First-principles data

With GGA-PBEsol, we obtain for MgCd3S3Se in Cm a mean electron mass of 0.14 electron masses. With GGA-PBEsol, we obtain for CuLaSeTe in R-3m a mean electron mass of 0.29 electron masses. With vdW-DF-C09, we obtain for CdCu2GeS3Te in Cm (remark: doubtful: the gap is so narrow that the bands may be inverted) a mean electron mass of 0.07 electron masses. Calculations on Y3Sc2In2N7 in R-3m with r²SCAN+D3(BJ)-ATM yield a mean electron mass of 0.45 electron masses. Calculations on ScVO4 in Cmcm with r²SCAN+rVV10 yield a mean electron mass of 1.14 electron masses. Calculations on ordered Cs2NaP0.5As0.5 in P-6m2 with LDA yield a mean electron mass of 0.16 electron masses. Calculations on GaAl4Sb5 in R3m with GGA-PBEsol yield a mean electron mass of 0.07 electron masses. With r²SCAN, we obtain for magnesium hexafluorostannate in Fm-3m a mean electron mass of 0.63 electron masses. With r²SCAN+D3(BJ), we obtain for CsAgSi2 in P42/mmc a mean electron mass of 0.25 electron masses. Calculations on Mg2Nb2O7 in C2/m with r²SCAN yield a mean electron mass of 2.01 electron masses. With r²SCAN+D3(BJ), we obtain for HgCd5S4Se2 in C2 a mean electron mass of 0.17 electron masses. With LDA, we obtain for SbBiTeSe2 in Cm (remark: doubtful: the gap is so narrow that the bands may be inverted) a mean electron mass of 0.12 electron masses.